Crystal & System & Theory & Remark & Bader atomic charge Q of the attacked silicon centre [e] & net atomic charge of the leaving Si from Bader analysis [e] & net atomic charge of the molecule's attacking H from Bader analysis [e] & Atoms-in-molecules (AIM) net charge of the transferred hydrogen [e] \\
\hline
a-SiOₓ (x = 1.75, Si$_{40}$O$_{70}$ model) & reaction Si-Si + H2 → Si-H + H-Si of one molecule with one Si-Si bond, at one 2.37 Å bond picked for a low transition state and for a low product, with the attacked Si bonded to 3 O and 1 Si, and the leaving Si to 3 O and 1 Si at angles of 107°, 110° and 112° to the bond, at the transition state & r2SCAN+rVV10 & the glass is a bond-switching model; other bonds change too & 3.14 & 2.63 & -0.39 & -0.50 \\